{"compound": "orthorhombic ordered In0.75Ga0.25P", "space_group": "I212121", "system": "neutral P on the In site (site 2 of 3), 32-atom supercell, referenced to the pure elements", "method": "DFT (PBEsol)", "ΔEf [eV]": 2.22}
{"compound": "tetragonal CoPtCu2", "space_group": "P4mm", "method": "DFT (PBEsol)", "vL (polycrystal) [km s⁻¹]": 4.938, "vt (polycrystal) [km s⁻¹]": 2.553, "ΘD (elastic) [K]": 370.1}